Relaxed structures from a DFT study of CH4 adsorbed on zinc-blende ZnS(110), with one H2S for each top Zn, a third of them split into SH and H

They can include metastable forms and reference structures, such as a clean host or a free molecule. Learned potentials proposed many of the starting structures, and made any amorphous part.

A slab (CH16S36Zn30), relaxed in r2SCAN+rVV10 with the first 24 atoms held:
83
Lattice="11.3905 0 0 0 10.7391 0 0 0 27" pbc="T T F"
S 1.895 3.932 5.009
S 5.694 3.935 5.002
S 9.492 3.94 5
S 1.895 9.301 5.009
S 5.688 9.309 5
S 9.487 9.304 5.002
Zn 0.001 4.998 5.58
Zn 3.793 4.993 5.576
Zn 7.592 4.996 5.572
Zn 3.789 10.368 5.58
Zn 7.589 10.366 5.572
Zn 11.387 10.363 5.576
Zn 5.689 2.686 6.943
Zn 9.492 2.686 6.937
Zn 5.689 8.055 6.937
Zn 9.491 8.056 6.943
Zn 1.89 2.691 6.958
Zn 1.901 8.06 6.958
S 3.791 1.343 7.074
S 7.591 1.341 7.067
S 11.386 1.336 7.069
S -0.001 6.712 7.073
S 3.794 6.706 7.069
S 7.59 6.71 7.067
S 1.894 4.002 8.921
S 5.706 4.012 8.903
S 9.491 3.995 8.921
S 1.881 9.387 8.907
S 5.691 9.366 8.912
S 9.485 9.361 8.928
Zn 3.791 5.347 8.979
Zn 7.615 5.367 8.977
Zn 11.383 5.355 8.983
Zn 3.801 10.717 8.978
Zn 7.591 10.72 8.976
Zn 11.359 10.735 8.98
Zn 5.687 2.608 10.738
Zn 1.897 7.981 10.737
S 11.379 1.355 10.849
S 7.597 6.728 10.849
S 3.78 1.328 10.856
S 7.599 1.312 10.875
Zn 1.895 2.73 10.876
Zn 9.467 2.723 10.877
S 3.802 6.699 10.854
S 11.376 6.686 10.881
Zn 5.686 8.095 10.867
Zn 9.511 8.098 10.892
S 5.607 4.136 12.569
S 1.965 9.505 12.574
Zn 11.342 5.183 12.669
Zn 7.675 5.328 12.672
Zn 7.653 10.561 12.672
Zn 11.296 10.718 12.694
Zn 4.02 0.089 12.814
S 1.854 3.932 12.819
Zn 3.554 5.461 12.823
S 5.74 9.313 12.811
S 9.429 3.911 12.853
S 9.55 9.281 12.874
H 5.524 3.309 13.635
H 2.026 8.651 13.62
H 0.682 2.475 13.966
H 6.873 7.786 14.007
H 8.176 2.307 14.168
H 10.822 7.64 14.217
H 4.237 7.755 14.18
S 0.178 1.385 14.645
S 7.688 1.164 14.729
S 3.944 1.369 14.7
H 6.367 1.521 14.656
S 11.288 6.476 14.748
S 3.616 6.691 14.734
S 7.394 6.694 14.665
H 1.22 6.84 14.732
H 1.455 1.005 14.935
H 6.133 6.273 14.963
H 4.38 0.38 15.502
H 2.009 9.478 15.918
H 0.24 9.406 16.145
C 1.205 9.407 16.65
H 1.319 8.48 17.209
H 1.258 10.257 17.328

A slab (CH16S36Zn30), relaxed in r2SCAN+rVV10 with the first 24 atoms held:
83
Lattice="11.3905 0 0 0 10.7391 0 0 0 27" pbc="T T F"
S 1.895 3.932 5.009
S 5.694 3.935 5.002
S 9.492 3.94 5
S 1.895 9.301 5.009
S 5.688 9.309 5
S 9.487 9.304 5.002
Zn 0.001 4.998 5.58
Zn 3.793 4.993 5.576
Zn 7.592 4.996 5.572
Zn 3.789 10.368 5.58
Zn 7.589 10.366 5.572
Zn 11.387 10.363 5.576
Zn 5.689 2.686 6.943
Zn 9.492 2.686 6.937
Zn 5.689 8.055 6.937
Zn 9.491 8.056 6.943
Zn 1.89 2.691 6.958
Zn 1.901 8.06 6.958
S 3.791 1.343 7.074
S 7.591 1.341 7.067
S 11.386 1.336 7.069
S -0.001 6.712 7.073
S 3.794 6.706 7.069
S 7.59 6.71 7.067
S 1.895 4.002 8.921
S 5.707 4.013 8.903
S 9.492 3.995 8.921
S 1.882 9.386 8.908
S 5.692 9.366 8.913
S 9.485 9.361 8.928
Zn 3.791 5.348 8.979
Zn 7.615 5.367 8.977
Zn 11.383 5.355 8.983
Zn 3.801 10.717 8.978
Zn 7.592 10.72 8.976
Zn 11.36 10.734 8.98
Zn 5.688 2.609 10.737
Zn 1.898 7.981 10.739
S 11.38 1.356 10.847
S 7.598 6.727 10.849
S 3.781 1.328 10.856
S 7.6 1.313 10.874
Zn 1.897 2.73 10.875
Zn 9.468 2.724 10.878
S 3.803 6.698 10.856
S 11.378 6.686 10.882
Zn 5.687 8.095 10.868
Zn 9.512 8.097 10.892
S 5.609 4.135 12.57
S 1.968 9.508 12.575
Zn 11.344 5.183 12.671
Zn 7.677 5.327 12.672
Zn 7.655 10.562 12.672
Zn 11.297 10.719 12.69
Zn 4.024 0.092 12.815
S 1.855 3.93 12.819
Zn 3.556 5.46 12.824
S 5.743 9.313 12.812
S 9.432 3.91 12.854
S 9.553 9.282 12.872
H 5.522 3.306 13.634
H 2.025 8.656 13.623
H 0.705 2.468 13.97
H 6.875 7.786 14.005
H 8.178 2.307 14.169
H 10.831 7.643 14.216
H 4.238 7.753 14.183
S 0.178 1.385 14.644
S 7.689 1.163 14.729
S 3.954 1.375 14.699
H 6.368 1.521 14.653
S 11.296 6.48 14.749
S 3.619 6.688 14.736
S 7.398 6.695 14.664
H 1.23 6.84 14.727
H 1.442 0.984 14.951
H 6.137 6.273 14.964
H 4.395 0.39 15.503
H 2.143 9.484 15.948
H 0.37 9.395 16.142
C 1.326 9.412 16.666
H 1.438 8.493 17.237
H 1.356 10.269 17.335

A slab (CH16S36Zn30), relaxed in r2SCAN+rVV10 with the first 24 atoms held:
83
Lattice="11.3905 0 0 0 10.7391 0 0 0 27" pbc="T T F"
S 1.895 3.932 5.009
S 5.694 3.935 5.002
S 9.492 3.94 5
S 1.895 9.301 5.009
S 5.688 9.309 5
S 9.487 9.304 5.002
Zn 0.001 4.998 5.58
Zn 3.793 4.993 5.576
Zn 7.592 4.996 5.572
Zn 3.789 10.368 5.58
Zn 7.589 10.366 5.572
Zn 11.387 10.363 5.576
Zn 5.689 2.686 6.943
Zn 9.492 2.686 6.937
Zn 5.689 8.055 6.937
Zn 9.491 8.056 6.943
Zn 1.89 2.691 6.958
Zn 1.901 8.06 6.958
S 3.791 1.343 7.074
S 7.591 1.341 7.067
S 11.386 1.336 7.069
S -0.001 6.712 7.073
S 3.794 6.706 7.069
S 7.59 6.71 7.067
S 1.894 4.002 8.921
S 5.707 4.012 8.904
S 9.491 3.995 8.921
S 1.881 9.387 8.907
S 5.691 9.366 8.912
S 9.485 9.361 8.928
Zn 3.791 5.348 8.979
Zn 7.615 5.367 8.977
Zn 11.383 5.354 8.983
Zn 3.801 10.717 8.978
Zn 7.592 10.72 8.976
Zn 11.359 10.734 8.98
Zn 5.688 2.608 10.738
Zn 1.897 7.981 10.738
S 11.379 1.356 10.848
S 7.598 6.727 10.849
S 3.781 1.328 10.856
S 7.6 1.312 10.874
Zn 1.896 2.73 10.875
Zn 9.468 2.724 10.878
S 3.803 6.699 10.855
S 11.377 6.686 10.881
Zn 5.687 8.095 10.868
Zn 9.511 8.098 10.892
S 5.608 4.135 12.57
S 1.966 9.507 12.574
Zn 11.343 5.183 12.67
Zn 7.676 5.328 12.673
Zn 7.654 10.562 12.671
Zn 11.296 10.718 12.692
Zn 4.022 0.09 12.814
S 1.855 3.931 12.819
Zn 3.555 5.461 12.823
S 5.742 9.312 12.812
S 9.431 3.91 12.854
S 9.552 9.281 12.873
H 5.523 3.308 13.634
H 2.025 8.655 13.621
H 0.694 2.471 13.968
H 6.877 7.786 14.007
H 8.175 2.307 14.169
H 10.826 7.641 14.216
H 4.239 7.755 14.181
S 0.178 1.384 14.644
S 7.687 1.163 14.729
S 3.949 1.371 14.7
H 6.366 1.519 14.655
S 11.292 6.479 14.748
S 3.617 6.691 14.735
S 7.396 6.694 14.665
H 1.225 6.841 14.729
H 1.447 0.991 14.943
H 6.134 6.274 14.962
H 4.387 0.383 15.503
H 2.089 9.459 15.944
H 0.312 9.403 16.118
C 1.262 9.408 16.652
H 1.351 8.493 17.234
H 1.299 10.271 17.314

A slab (CH16S36Zn30), relaxed in r2SCAN+rVV10 with the first 24 atoms held:
83
Lattice="11.3905 0 0 0 10.7391 0 0 0 27" pbc="T T F"
S 1.895 3.932 5.009
S 5.694 3.935 5.002
S 9.492 3.94 5
S 1.895 9.301 5.009
S 5.688 9.309 5
S 9.487 9.304 5.002
Zn 0.001 4.998 5.58
Zn 3.793 4.993 5.576
Zn 7.592 4.996 5.572
Zn 3.789 10.368 5.58
Zn 7.589 10.366 5.572
Zn 11.387 10.363 5.576
Zn 5.689 2.686 6.943
Zn 9.492 2.686 6.937
Zn 5.689 8.055 6.937
Zn 9.491 8.056 6.943
Zn 1.89 2.691 6.958
Zn 1.901 8.06 6.958
S 3.791 1.343 7.074
S 7.591 1.341 7.067
S 11.386 1.336 7.069
S -0.001 6.712 7.073
S 3.794 6.706 7.069
S 7.59 6.71 7.067
S 1.893 4.001 8.925
S 5.709 4.016 8.899
S 9.492 3.995 8.922
S 1.879 9.382 8.911
S 5.689 9.366 8.911
S 9.489 9.36 8.93
Zn 11.361 0 8.983
Zn 3.789 5.345 8.976
Zn 7.617 5.368 8.976
Zn 11.383 5.355 8.986
Zn 3.798 10.715 8.974
Zn 7.593 10.716 8.972
Zn 5.691 2.618 10.736
Zn 1.895 7.957 10.729
S 3.781 1.341 10.838
S 11.382 1.368 10.848
S 7.597 6.735 10.844
S 7.601 1.319 10.864
Zn 9.467 2.734 10.887
Zn 1.899 2.753 10.9
S 3.803 6.684 10.858
S 11.378 6.661 10.903
Zn 5.679 8.091 10.863
Zn 9.522 8.084 10.888
S 5.606 4.145 12.567
S 1.976 9.495 12.555
Zn 7.652 10.562 12.643
Zn 11.354 5.137 12.703
Zn 7.671 5.341 12.669
Zn 11.309 10.705 12.657
Zn 4.012 0.096 12.78
Zn 3.514 5.434 12.824
S 5.735 9.327 12.799
S 1.852 3.882 12.877
S 9.41 3.912 12.867
S 9.553 9.288 12.863
H 5.559 3.319 13.633
H 2.054 8.654 13.612
H 6.885 7.824 13.974
H 4.247 7.752 14.132
H 8.214 2.294 14.162
H 10.83 7.643 14.176
S 7.401 6.737 14.645
S 7.715 1.145 14.712
S 0.236 1.28 14.685
H 1.626 1.339 14.677
S 3.88 1.395 14.658
H 6.408 1.533 14.688
S 3.608 6.713 14.712
H 1.23 6.853 14.701
S 11.295 6.502 14.754
H 6.141 6.322 14.951
H 0.218 0.203 15.494
H 4.194 0.386 15.494
H 7.195 4.003 16.026
H 5.414 4.165 16.044
C 6.305 4.023 16.656
H 6.226 3.08 17.193
H 6.387 4.844 17.365
